Simulation summary

When a knocked-on gallium atom in InGaAs2 (CuAu-ordered zinc blende structure, bonded to 4 As, 144-atom cell at 0 K, kicked about 3° off [-1-1-1], 68° from pointing at a bonded neighbour, on a line that passes 2.2 Å from the In atom 3.5 Å ahead, one trajectory after a recoil of 7.57 eV) is calculated with r²SCAN molecular dynamics, the final number of arsenic vacancies (V_As) is 0.00, the final number of gallium vacancies (V_Ga) is 1, the final number of indium vacancies (V_In) is 0.00, the final N_int + N_off-site + N_antisite is 1, the number of atoms relocated to another lattice site of their own species is 0.00 and the final PKA distance d_final from its starting site is 5.0 angstrom.